DFT results

With r2SCAN meta-GGA, we obtain for Y4ZrIn5 in P4/mmm a mean atoms-in-molecules (AIM) charge on Y of 1.31 e, a mean atoms-in-molecules (AIM) charge on Zr of 0.92 e and a mean atoms-in-molecules (AIM) charge on In of -1.24 e. Calculations on the Ca-Pt-In compound Ca$_3$Pt$_2$In in #71 with r2SCAN meta-GGA yield a mean atoms-in-molecules (AIM) charge on Ca of 1.35 e, a mean atoms-in-molecules (AIM) charge on Pt of -1.85 e and a mean atoms-in-molecules (AIM) charge on In of -0.34 e.